Simulation summary

IrF₆ + Al(CH₃)₂Cl → IrClF₅ + Al(CH₃)₂F (gas-phase ligand exchange) / transition-state theory with Eckart tunneling on PW6B95-D3(BJ)//ωB97X-D3(BJ) (remark: not checked against measurements; in ωB97M-V at 300 °C it's limited by collisions, so only an upper bound; overstated, as the saddle lies below the reactants; the pair may be trapped as a complex; strong spin-orbit coupling is left out) / log10 k at 100 °C (high-pressure limit, k in cm³ molecule⁻¹ s⁻¹) -9.6 / log10 k at 200 °C (high-pressure limit, k in cm³ molecule⁻¹ s⁻¹) -9.5 / log10 k at 300 °C (high-pressure limit, k in cm³ molecule⁻¹ s⁻¹) -9.5 / log10 k at 400 °C (high-pressure limit, k in cm³ molecule⁻¹ s⁻¹) -9.5